First-principles data

Calculations on BaTi4N4 in #65 with r2SCAN (remark: the magnetic order is undecided) yield a magnetic moment of 0.0 μB per atom.